When monoclinic CdHgSi2As4 (space group Pc) is calculated with HSE06, the computed energy gap is 0.88 eV.

We ran an optimally tuned hybrid (PBE-based) on I-copper tungsten sulfide (space group I-42m) and found that its tuned short-range Hartree–Fock exchange fraction is 21.4 % and its second central moment of the Wannier function used in the tuning procedure is 2.36 Å².

We ran r²SCAN+rVV10 on monoclinic ScRbTe2O8 (space group P2/c) and found that its ΔHf is -1.78 eV atom⁻¹.

When hexagonal Nb5Ga7Li4O10 (space group P-6m2) is calculated with r²SCAN, the average volume per atom is 12.0 Å³/atom.

When orthorhombic Cd2Sb2O7 (cadmium pyroantimonate) (space group Imma) is calculated with r²SCAN+rVV10, the bulk modulus B is 177 GPa.

We ran r²SCAN on hexagonal Ta3S4 (space group P6_3/m) and found that its shear modulus of elasticity is 57 GPa and its Young's modulus is 143 GPa.

We ran r²SCAN on orthorhombic barium germanate and found that its ΔHf is -2.49 eV atom⁻¹.

We ran r²SCAN on monoclinic SrCa14EuO32 (space group Cm) and found that its ΔHf is -2.07 eV atom⁻¹.